Simulation summary

r2SCAN run on Hf (P63/mmc), Cd migration by the vacancy mechanism, on Hf's site, paired with a vacancy of Hf (remark: not checked against measurements) finished: migration barrier within the (001) plane = 1.05 eV, upper bound on the migration barrier for three-dimensional diffusion = 1.13 eV, highest transition-state energy among the impurity hops, referenced to the ground-state impurity–vacancy complex = 1.05 eV, solute–vacancy binding enthalpy at 0 K (positive when the pair is bound) = 0.10 eV
r2SCAN run on Ta4N5 (I4/m), migration of the Sn interstitial (remark: not checked against measurements) finished: migration energy along [001] = 4.81 eV, upper bound on the migration barrier for three-dimensional diffusion = 5.16 eV, highest saddle-point energy along the Sn diffusion path relative to bulk Sn = 10.19 eV